formula & system & method & reverse reaction barrier with respect to separately adsorbed products [eV] \\
\hline
reaction CH$_3$CH$_2$OH* → CH$_3$CH$_2$O* + H* on Ru(0001) precovered with 1.3 DMPD per nm² & 1.59 nm² cell, dmpd: 2,4-dimethylpentadienyl & RPBE//rev-vdW-DF2 & 1.10 \\